{"formula": "gas-phase ion-pair formation e⁻ + RuCpH(CO) → RuCpH⁻ + CO⁺ + e⁻", "xc": "ωB97M-V//ωB97X-D3(BJ)", "remark": "not checked against measurements; a ground state's spin is unsure", "thermodynamic threshold (T = 0 K) [eV]": 15.63}
{"formula": "(100)-oriented TiO2/SiO2 superlattice in the rutile structure", "case": "alternating blocks of 5 and 1 cation layers, unstressed cell, P2/m, crystallographic axes of ideal rutile", "xc": "PBEsol", "remark": "the same calculation in r2SCAN+rVV10 missed its lab check; undoped rutile TiO2 comes out much too soft", "soft TO mode frequency for E ∥ a [1/cm]": 148, "soft phonon frequency for polarization along b [1/cm]": 148, "soft-mode frequency ω_s in the c direction [1/cm]": 83, "soft-mode share of the a-axis lattice permittivity": 0.30, "soft-mode dielectric strength normalised to the sum over all polar phonons (E ∥ b)": 0.22, "c-axis soft-mode contribution normalized to the c-axis ionic dielectric constant": 0.19}
{"formula": "HfSiO4 on (001)-oriented Si", "case": "O atom (bonded to 2 Si at 1.64 Å with an angle of 144°; 4.1 Å from the defect's centre; 0.1 Å into the Si from the interface) at a Si dangling bond (backed by three Si) (charge 0; spin moment 1 μB; 0.6 Å into the Si from the interface) in a stack", "xc": "PBEsol ΔSCF on HSE06 geometries", "remark": "atoms' shifts narrowly missed their lab check; one small model of the interface; the mean of any spin-split line; includes this model's interface dipole", "O 1s core-level shift with respect to the mean binding energy in the interior of a-HfSiO4 without the defect [eV]": -0.35}
{"formula": "polar Pca2₁ phase of HfO2 with 6.25 cat.% Si", "case": "(111) film, biaxial strain ε = +1%, one quasi-random cation arrangement in a Hf30Si2O64 cell", "xc": "HSE06 on r2SCAN+rVV10 geometries", "remark": "not checked against measurements", "computed bandgap (counting any defect levels) [eV]": 6.08}
{"formula": "beta-silicon nitride", "case": "vacancy-vacancy pair (V_Si–V_N), N site, CN = 3 (Si), d_avg = 1.74 Å, M = 0 μB (q = -1), 1 μB (q = -2), metastable at q = -2", "xc": "HISS", "remark": "one charge is never the lowest (negative U)", "mass-weighted displacement ΔQ between charge states -1 and -2 [amu^½ Å]": 4.35, "maximum displacement of any atom between the q = -1 and q = -2 geometries [Å]": 0.97}
{"formula": "Si DB with three O nearest neighbours near the Si(001)/SiO2 interface (model #2)", "case": "2.6 Å into the amorphous SiO2 from interface 1, total charge 0, reaction: Si• + HF → Si-F + H", "xc": "LC-ωPBE", "remark": "one path at one site in one model; the released atom ends up bonded, not free; may include a change elsewhere in the stack; the reactants have a lower arrangement; not checked against measurements", "E_IS relative to neutral DB + HF(g) [eV]": 0.47}
{"formula": "amorphous SiO2 with a surface OH concentration of 4.1 per nm²", "case": "reaction O-Si(SiCl3)Cl2* + H2O → O-Si(SiCl3)Cl(OH)* + HCl (co-reactant's ligand exchange; following O-H* + Si2Cl6 → O-Si(SiCl3)Cl2* + HCl; the grafted Si is bonded to one O of the surface; SiCl3 = trichlorosilyl), surface supercell of 1.45 nm²", "xc": "transition-state theory on RPBE//r2SCAN+rVV10", "remark": "r2SCAN+rVV10 missed its lab check on barriers; a higher saddle may lie on the way; one patch of a glass that a learned potential made", "log10 of the gas-surface reaction rate in s⁻¹ per free site at a reactant gas pressure of 1 Torr and 100 °C": -5.7, "log10 of the gas-surface reaction rate in s⁻¹ per free site at a reactant gas pressure of 1 Torr and 200 °C": -4.3, "log10 of the gas-surface reaction rate in s⁻¹ per free site at a reactant gas pressure of 1 Torr and 300 °C": -3.4, "log10 of the gas-surface reaction rate in s⁻¹ per free site at a reactant gas pressure of 1 Torr and 400 °C": -2.8, "log10 of the rate constant in s⁻¹ from the adsorbed state at 100 °C": 3.1}
{"formula": "bond-breaking step that turns adsorbed CH3NCH into adsorbed CH3NC plus hydrogen adatom on Al/Rh-terminated RhAl(110)", "xc": "harmonic transition-state theory on RPBE//rev-vdW-DF2", "remark": "a much lower path may exist", "decadic logarithm of the forward rate coefficient in s⁻¹ at 200 °C": 6.1, "decadic logarithm of the forward rate coefficient in s⁻¹ at 300 °C": 7.6, "decadic logarithm of the forward rate coefficient in s⁻¹ at 400 °C": 8.6, "log10 of the backward rate constant in site⁻¹ s⁻¹ at 300 °C and unit coverages": 1.1}
{"formula": "gaseous Al(hfac)Cl2", "case": "hfac: hexafluoroacetylacetonate", "xc": "PBE0-D3(BJ)", "electric dipole moment [D]": 3.84, "E(HOMO) [eV]": -8.93, "computed H-L gap [eV]": 4.91, "zero-point vibrational energy (ZPVE) [kJ/mol]": 189.2, "standard absolute entropy, 298 K [J/(mol K)]": 530}
{"formula": "TiO2 (rutile)", "case": "(111) film strained 50% of the way to the lattice of RhO2, space group Imma", "xc": "PBEsol", "remark": "not checked against measurements", "strain energy with respect to the stress-free structure [meV per formula unit]": 6.6, "average biaxial stress (+ tensile, − compressive) [GPa]": -2.4, "in-plane epitaxial strain applied through basal lattice constant a (positive for tension) [%]": -1.37, "c-parameter misfit strain imposed on the film plane (+ tensile, − compressive) [%]": 2.39}
{"formula": "SF4 on Ir(111) precovered with 0.25 ML O in fcc sites, (2×2) cell", "case": "coverage 0.98 × 10¹⁴ cm⁻², molecular state", "xc": "r2SCAN+rVV10", "remark": "not checked against measurements; at best metastable, as a reacted form is lower in r2SCAN+rVV10", "adsorbate binding energy E_b (more negative = stronger binding) [eV]": -0.82}
{"formula": "wurtzite GaN", "sg": "P63mc", "case": "Sn on Ga's site next to a vacancy of N, charge +2, atom: Ga with 3 N at 1.89 to 1.90 Å, 2.1 Å from the defect", "xc": "HSE06 ΔSCF on r2SCAN geometries", "remark": "such values missed their lab check, which had only other elements", "Ga 2p core-level shift relative to the perfect crystal [eV]": 1.36}